Simulation summary

When interstitial Ni in amorphous InGaZnO₄ (Fermi level at the middle of the band gap) is calculated with r2SCAN+rVV10 on r2SCAN geometries (remark: not checked against measurements; a learned potential made the glass), the minimum-energy charge state q is 2 e.
When a shorted FeCAP made of (001)-oriented Pca21 ZrO₂ and (111)-oriented, titanium-terminated TiN electrodes (8 cation planes thick, rock-salt TiN strained to fit the film, abrupt single-domain model, polarization counted from cubic fluorite, with 1/2 N added for each outermost cation at its top interface, polarized away from the top interface) is calculated with PBEsol on r2SCAN+rVV10 geometries (remark: not checked against measurements; includes any change in the interface's reconstruction), the nitridation energy of the stoichiometric interface (relative to N₂ at 0 K, uncorrected) is -3.44 eV per N added.
We ran r2SCAN with HSE06 band edges on the Arᵢ defect in bromellite (beryllium oxide) (remark: the carriers may be the host's own; a lower state may be missing; an unsure finite-size correction; the host's gap may be too narrow; the carriers probably lie mostly on the host's atoms; the guest may have taken a host atom's site) and found that its trap level E_t − E_v (+2/0) is 3.34 eV and its trap depth E_c − E_t (+2/0) is 6.23 eV.
When solid C2F6Te2 (SMILES FC(F)(F)[Te][Te]C(F)(F)F) (4 formula units per primitive cell of the P21/c molecular crystal) is calculated with rev-vdW-DF2, the ρ is 3.457 g/cm3, the unit-cell length along the unique axis is 11.268 Å and the lowest optic mode frequency at the Brillouin-zone centre is 23 cm-1.
We ran PBEsol on rescaled r2SCAN geometries on decohesion between adjacent (100) planes in tantalum nitride (TaN) (space group Fm3̄m) (cleaved with a step, in-plane cell dimensions 3.11 × 6.22 Å) (remark: not checked against measurements; may be of another magnetic state; in r2SCAN the structure is unstable, or nearly so, even before it's strained; may depend on the slab's thickness; the clean faces are a reconstruction, which may need heat to form; the slab has begun to turn into another phase) and found that its ideal work of separation to form two relaxed surfaces in the most favorable configuration found with r2SCAN is 2.39 J/m^2.
We ran DD-r2SCAN on the Va_Se defect in zinc-blende ZnSe (ground-state configuration in each charge state) (remark: not checked against measurements) and found that its Ω_rel at q = 0 is -24.1 Å3, its dE_f/dε for biaxial strain in the (001) plane, tension positive, q = 0 is 83 meV/%, its minimum ∂E_form/∂ε over orientations, uniaxial tension along [110] with lateral relaxation, charge state 0 is 16 meV/% and its strain derivative of the defect formation energy for uniaxial stress along [110] (tensile strain positive), charge state 0, maximum over defect orientations is 68 meV/%.
When Mg_Si-Va_Si in 4H-silicon carbide (kk configuration on Si sites, total magnetic moment 1 μ_B for q = +1 and 0 μ_B for q = 0) is calculated with DD-r2SCAN (remark: the spin is unsure; may be a broken-symmetry spin state; the same atoms are lower as another defect), the trap level E_t − E_v (+1/0) is 0.49 eV and the trap depth E_c − E_t (+1/0) is 3.01 eV.
We ran r2SCAN-D4/SMD//B3LYP-D4 on the aqueous cleavage of the Si-H bond of Si-H on the dimer of a nine-atom cage cut from Si(100) and capped with H (a cluster model of silicon) by HF2⁻ with NH4⁺ (with 3 extra water molecules treated explicitly, 1 mol L⁻¹ preassembled etchant, via an associative pathway) (remark: this method missed its lab check) and found that its ΔG(separated reactants → reactant complex) at 25 °C is 27.8 kJ mol⁻¹, its ΔG(separated reactants → intermediate adduct) at 25 °C is 64.3 kJ mol⁻¹, its ΔG_TS2 (Si-H breaking + H transfer, T = 25 °C, relative to the free reactants) is 104.9 kJ mol⁻¹ and its free energy of the product complex with respect to the isolated reactants at 25 °C is -4.7 kJ mol⁻¹.
We ran PBEsol ΔSCF on r2SCAN geometries on Va_O-Hᵢ in zircon-type hafnium silicate (charge -1, atom: O with 1 Si at 1.62 Å and 2 Hf at 2.24 to 2.32 Å, 4.1 Å from the defect) (remark: such values missed their lab check) and found that its O 1s XPS chemical shift relative to the defect-free host is -0.73 eV.
We ran LAK + Landauer transport on W_Ni at the Σ5(210)[001] STGB in NiAl (CsCl structure) (solute coverage 5.45 atoms/nm²) (remark: the same calculation in r2SCAN missed its lab check on pure metals' clean boundaries; the solute changed the boundary's structure; may not be converged) and found that its segregation-induced change in GB specific resistance is 0.961 fΩ m², its specific resistance is 1.81 fΩ m², its mean electron reflectivity is 64.8 % and its Landauer G/A is 0.3573 ×10¹⁵ S/m².
We ran rev-vdW-DF2 on C₂H₅ on the (001) face of Al/Cu-terminated η2-CuAl in the b < c < a setting and found that its net QTAIM charge on the adsorbate is -0.72 e, its adsorbate-induced work function change, one adsorbate per 1.23 nm² is 0.05 eV and its highest unscaled harmonic adsorbate frequency ω_max is 2970 cm-1.
We ran r2SCAN+rVV10//rev-vdW-DF2 on the loss of one F atom from adsorbed MoOF₄ to the Mo(110) surface, leaving MoOF₃* and F*, at a zinc precoverage of 14.3 atoms per nm² (in-plane cell area 1.12 nm²) (remark: the same calculation in rev-vdW-DF2 missed its lab check on clean surfaces' barriers; DFT didn't follow the whole path; it binds differently on the clean surface) and found that its TS energy shift, covered minus clean surface, gas-referenced is 3.04 eV.
When a freestanding (010)-oriented film of θ-phase Al₂O₃ (C2/m, 9 cation layers thick) (indexed with a = 11.8 Å, b = 2.9 Å, c = 5.6 Å, no adsorbates) is calculated with r2SCAN+rVV10 (remark: not checked against measurements; the k-mesh can miss a band edge), the bulk-referenced electron affinity (average of the two surfaces) is 2.95 eV.
We ran LAK on r2SCAN geometries on Ce-substituted R3m InGaZnO₄ (Ga-site fraction 6.25%, dopant density 7.7×10²⁰ cm⁻³) (crystal with separate Ga and Zn layers, neutral dopants in a periodic supercell, undoped r2SCAN lattice parameters, without SOC) (remark: not checked against measurements; its carriers are neither clearly free nor bound; the conduction band edge is ill-defined) and found that its energy shift upon doping of the lowest majority-spin level of the split conduction band minimum is 0.054 eV, its spectral weight of the lowest CBM-derived majority-spin level is 84 %, its doping-induced shift of the second-lowest sublevel of the split conduction band edge (majority spin) is 0.603 eV and its spectral weight of the second-lowest component of the split conduction band edge, spin majority is 11 %.
We ran RPBE//rev-vdW-DF2 on CoH(PF₃)₄* → Co(PF₃)₄* + H* on I-precovered Co/Si-terminated CoSi(100) (3.8 I/nm²) (in-plane cell area 1.56 nm²) (remark: the search may have missed a lower arrangement of the layer; the clean surface's value is doubtful) and found that its TS energy shift, covered minus clean surface, gas-referenced is 0.97 eV.
When an O atom (bonded to 4 In; 2.98 Å from the defect) at an O vacancy (charge +2; the missing O was bonded to 4 In; nearest metals In at 2.3 Å, In at 2.5 Å, In at 2.5 Å, In at 2.7 Å and In at 3.7 Å) in amorphous In2O3 is calculated with DFT-r2SCAN (remark: not checked against measurements; a learned potential made the glass; without the cell's charged background, about 0.2 eV higher per unit of positive charge; with the core hole its sign may differ), the initial-state contribution to the O 1s binding energy shift from the average over O atoms in the defect-free film is 0.50 eV and the O 1s BE shift (initial state only, same atom, defective minus pristine) is 0.39 eV.
When a metal with a share of the trapped electrons at interstitial H (charge -1; with two electrons trapped on metals) in am-InGaZnO₄ is calculated with HSE06 on r2SCAN geometries (remark: such values missed their lab check; a learned potential made the glass; some sites may ionize in a larger cell; some sites aren't minima in HSE06; most sites include a lasting rearrangement of the glass; most sites are probably less stable than at charge +1), the average magnitude of C_Q(⁶⁷Zn) over 24 such Zn sites is 23.7 MHz, the ⁶⁷Zn C_Q magnitude (min of 24 Zn sites) is 13.1 MHz, the largest absolute ⁶⁷Zn NQCC (C_Q) of 24 sites with Zn in that position is 47.7 MHz, the variability (1 SD) in the magnitude of the ⁶⁷Zn QCC (C_Q) across 24 Zn-occupied sites is 8.5 MHz and the site-averaged ⁶⁷Zn quadrupolar coupling magnitude abs(C_Q) over 20 sites bonded to 3 O is 23.9 MHz.
We ran r2SCAN on HSE06 geometries on Zn on Al's site next to Zn on Al's site in wurtzite AlN (space group P63mc) (charge 0, spin 1, about Cs symmetry, nucleus: N with 3 Al at 1.90 Å and 1 Zn at 2.30 Å, 3.16 Å from the atom with the most spin) (remark: sensitive to the k-mesh) and found that its ¹⁴N nuclear quadrupole coupling constant is 4.91 MHz and its spin-up minus spin-down electron count in the atom's Voronoi cell is 0.590 electrons.
When HCOOH(ads) → HCO(ads) + OH(ads) on EtCp-precovered Ir(111) (1.9 (EtCp) per nm²) (in-plane cell area 1.61 nm²) is calculated with r2SCAN+rVV10//rev-vdW-DF2 (remark: the same calculation in rev-vdW-DF2 missed its lab check on clean surfaces' barriers; any barrier to entering the layer is left out), the E_TS relative to the gas-phase reactant is -0.59 eV.
We ran DFT-r2SCAN on the Li_Al defect in luzonite Ga₀.₇₅Al₀.₂₅As (alloy with an ordered atomic arrangement) and found that its nearest-neighbour distance d_NN of Li (neighbour: As), charge -2 is 2.41 Å and its Li dopant offset from the lattice site at q = -2 is 0.01 Å.
We ran DFT-r2SCAN on an O atom (neighbours Ga at 1.83 Å (which has 5 O), Ga at 1.88 Å (5 O), Ga at 1.99 Å (6 O); 2.65 Å from the defect) at interstitial H (charge -1; as H on metal; nearest metals Ga at 1.5 Å, In at 2.3 Å, Ga at 3.2 Å, In at 3.3 Å and Ga at 3.3 Å) in a-In-Ga-O (cation ratio In:Ga = 1:1) (remark: such values missed their lab check; a learned potential made the glass; usually not the lowest form at this charge) and found that its C_Q (e²qQ/h) of ¹⁷O is 4.37 MHz and its asymmetry η_Q of the quadrupole coupling tensor is 0.68.
We ran r2SCAN with semicore states on an In atom (bonded to 5 O at 2.02 to 2.47 Å) in a-In-Zn-O (cation ratio In:Zn = 2:1) (defect-free, melt-quenched sample 5) (remark: such values missed their lab check, which had only other elements; a learned potential made the glass) and found that its ¹¹⁵In NQCC (C_Q) is -467 MHz.
We ran DFT-HSE06 on carbon on the oxygen site with added hydrogen near the interface of a-HfO₂ on a-InGa₃Zn₂O₈ (1.9 Å from interface 1 on the amorphous InGa₃Zn₂O₈ side) (remark: one site in one model; this method missed its lab check) and found that its Fermi contact term of the C1̄3 hyperfine interaction on the highest-spin-density atom, charge state 0 is 111.5 MHz.
When a GaSe-type Ga₂SeTe homobilayer with Se-terminated inner faces and Te-terminated outer faces in AbbA CbbC stacking, Ga pairs in the middle of each layer (sites labeled bottom to top, uppercase for anions and lowercase for cations) is calculated with r2SCAN+rVV10 (remark: not checked against measurements), the vacuum-aligned VBM (upper-side vacuum as zero, at 0.07 of the Γ-to-K path) is -5.186 eV, the VBM weight on layer 1 from the bottom is 50 %, the VBM weight on layer 2 from the bottom is 50 %, the conduction band edge at Γ with respect to the vacuum level above the slab is -3.784 eV, the fraction of the CBM probability density in layer 1 from the bottom is 50 % and the fraction of the CBM probability density in layer 2 from the bottom is 50 %.